First-principles data

compound & case & theory & remark & ΔE‡ relative to the separated reactants [eV] & barrier height measured from the adsorbed state [eV] & TS energy on the inhibited surface relative to that on the uninhibited surface, each at its best site [eV] \\
\hline
clean tungsten (110) surface & reaction Mo(NtBu)2(NMe2)2 → Mo(NtBu)(NMe2)2* + NtBu* (Mo(NtBu)2(NMe2)2 = bis(tert-butylimido)bis(dimethylamido)molybdenum) at a full inhibitor layer of butanethiol (bound by BuSH → C4H9S* + ½ H2; 6.1 per nm²), less one molecule per cell,, A = 1.48 nm² per cell & optB88-vdW//r2SCAN+rVV10 & not checked against measurements; a surface atom is drawn up, over an unknown barrier; from a constrained structure, not a true saddle; its electronic state is in doubt; the reference layer relaxed to a lower form & 6.59 & 7.64 & 11.09 \\